According to HISS, a Si dangling bond (backed by two Si and one Ge, a model of the Pb1 centre) near the interface of SiO2 on Si0.5Ge0.5(001) strained to Si (1.0 Å into the Si0.5Ge0.5 from interface 1, total charge +1, reaction: Si-H + H on an anion → bare Si + H2) (remark: one path at one site in one model; the products have a lower arrangement; the same calculation in HSE06 missed its lab check) has an energy of the final state relative to the neutral dangling bond alone, H2 in the gas and a hole at the valence edge of Si0.5Ge0.5 of 0.35 eV. At the r²SCAN+rVV10//rev-vdW-DF2 level, dissociation of adsorbed Mo(CH2CCH2) into Mo* and CH2CCH2* on Mo(111) (remark: this method puts whole depositions too far uphill) shows a reaction energy (each species adsorbed separately) of 0.36 eV.